r2SCAN run on cubic ordered Cu₂In₀.₅Al₀.₅ in F4̄3m, No. 216 finished: interband ε2 at 3 eV = 9.7, interband ε2 at 5 eV = 6.6
r2SCAN run on hexagonal MgPtZn₄ in P6/mmm, No. 191 finished: interband ε2 at 3 eV = 12, interband ε2 at 5 eV = 6.5
r2SCAN run on MgCu2Au6 in C2/m finished: interband ε2 at 0.5 eV = 105, interband ε2 at 0.75 eV = 63, interband ε2 at 1 eV = 32, interband ε2 at 1.25 eV = 15, interband ε2 at 1.5 eV = 7.8, interband ε2 at 2 eV = 4.9
r2SCAN run on TaMo5 in P4/mmm finished: interband ε2 at 3 eV = 23, interband ε2 at 5 eV = 19
r2SCAN run on tetragonal Zr₄CuAs in P4/mcc, No. 124 finished: interband ε2 at 3 eV = 12, interband ε2 at 5 eV = 8.4
r2SCAN run on orthorhombic Co₃Pt in Pmm2, No. 25 finished: interband ε2 at 0.5 eV = 74, interband ε2 at 0.75 eV = 42, interband ε2 at 1 eV = 37, interband ε2 at 1.25 eV = 43, interband ε2 at 1.5 eV = 46, interband ε2 at 2 eV = 35
r2SCAN run on ZrTi4Ir5 in P4/mmm finished: interband ε2 at 3 eV = 23, interband ε2 at 5 eV = 15
r2SCAN run on Y3Au2In3 in P-62m finished: interband ε2 at 3 eV = 14, interband ε2 at 5 eV = 5.0
r2SCAN run on ThNi2B2C in I4/mmm finished: interband ε2 at 3 eV = 9.4, interband ε2 at 5 eV = 6.5
r2SCAN run on SrAg2Sn2 in I4/mmm finished: interband ε2 at 3 eV = 8.2, interband ε2 at 5 eV = 4.5
r2SCAN run on monoclinic Ca₂Ru₂Ga₂C in C2/m, No. 12 finished: interband ε2 at 0.5 eV = 39, interband ε2 at 0.75 eV = 30, interband ε2 at 1 eV = 22, interband ε2 at 1.25 eV = 23, interband ε2 at 1.5 eV = 21, interband ε2 at 2 eV = 15
r2SCAN run on FeCoGaAl in I-4m2 finished: interband ε2 at 3 eV = 11, interband ε2 at 5 eV = 10